DFT results

Task: estimate the rev-vdW-DF2 result for iridium incorporated at one Si lattice site 2.7 Å beneath the IrSi(011) surface (Si-terminated) (lattice constants ordered b < a < c) (remark: a whole plane shifted sideways, so it may depend on the slab's size).
Answer: vertical position of Ir above the clean surface's outermost atoms -2.53 Å, deviation of the iridium atom from the regular lattice position 0.16 Å, Ir-to-nearest-Ir distance 2.51 Å, minimum Ir–Si interatomic distance 2.69 Å, QTAIM charge of Ir -0.05 e and largest host-lattice atomic displacement u_max 0.53 Å

Task: estimate the rev-vdW-DF2 result for iridium incorporated at one Si lattice site 0.4 Å beneath the NbSi₂(10-12) surface (Si-terminated).
Answer: vertical position of Ir above the clean surface's outermost atoms -0.28 Å, deviation of the iridium atom from the regular lattice position 0.24 Å, minimum Ir–Si interatomic distance 2.48 Å, minimum Ir–Nb interatomic distance 2.63 Å, QTAIM charge of Ir -1.14 e and largest host-lattice atomic displacement u_max 0.61 Å